- ZrSi2C3 in #44: DFT-LDA (remark: doubtful: it includes the strain energy of another functional's geometry) formation energy -0.1 eV/atom
- 3R-CuAlO2: BEEF-vdW formation energy -2.1 eV/atom